First-principles data

Al₂TeS₂ in I4₁md, (110) surface by r2SCAN -> E_vac − E_VBM 5.6 eV